Calculated properties

Task: estimate the GGA-PBEsol result for orthorhombic Zn2HgTe3 (I212121).
Answer: atomic volume 26.8 Å³/atom